r2SCAN with HSE06 band edges predicts that the point defect As_Si in chalcopyrite MgSiP2 has a PL band width W(300 K) for hole capture by the 0 state of 0.28 eV.
HSE06 hybrid DFT gives a random alloy of CuxAg1−xAlTe2 (x = 0.5) [I-42d] a computed energy gap of 2.15 eV.
r2SCAN with HSE06 band edges gives Tb on Cu's site in CuNbO3 [C2/m] (site 4g at 0 0.15 0, in the growth that favours it most) (remark: further charges may be stable) a defect formation energy E^f for a mid-gap Fermi level of 1.50 eV.
PBE0 predicts that a nearest-neighbor H_i–Si_Al pair in corundum (Al2O3) has a (0/2+) thermodynamic transition level above the valence band edge of 5.42 eV and an acceptor ionization energy (-/0) of 6.84 eV.
DD-RSH-CAM predicts that the point defect V_S in Zr2SeS3 [C2/m] (4i position, fractional coordinates 0.37, 0, 0.05) (remark: further charges may be stable) has a (+/2+) thermodynamic transition level above the valence band edge of 1.45 eV, a (+/2+) thermodynamic transition level below the conduction band edge of 0.05 eV, a (0/+) thermodynamic transition level above the valence band edge of 1.49 eV and a donor ionization energy (0/+) of 0.01 eV.
r2SCAN meta-GGA gives a dilute Nb solute in NiSi2 [Fm-3m] (remark: it replaces Si; with a chemical potential of -0.1 eV for the replaced atom) an E_sol relative to the pure solute element of 0.45 eV.
r2SCAN meta-GGA predicts that the (100) facet of Zr8Sn [I4/mmm] (terminated by Zr2Sn over 3 Zr) has a work function φ of 3.53 eV.
r2SCAN meta-GGA gives the (120) facet of NaEuAsS4 [Ama2] (terminated by half a layer of S over half a layer of EuS2, half a layer of S and As) a work function φ of 5.07 eV.
r2SCAN+U predicts that Ba2NiO4 [I4/mmm] has a ΔH_f of -2.08 eV/atom.
r2SCAN with HSE06 band edges predicts that the point defect Ag_Hg in AgCuHgSiS4 [I-4] has a number of unpaired electrons in the 0 charge state of 1 and a number of unpaired electrons in the -1 charge state of 0.00.
r2SCAN meta-GGA gives a dilute Zn solute in W7Mo [Im-3m] (remark: it replaces W) an enthalpy of solution at saturation of 1.08 eV, a change in volume on solute incorporation of -1.8 Å³ per solute atom and a strongest impurity–vacancy binding energy (vacancy on a neighbouring site) of 0.15 eV.
r2SCAN+rVV10 with HSE06 band edges gives the point defect V_H in C6H12O2 [P-1] (2i site, fractional coordinates 0.13, 0.22, 0.2, in equilibrium with the competing phases the host would decompose into) a defect formation energy E^f for a mid-gap Fermi level of 1.70 eV.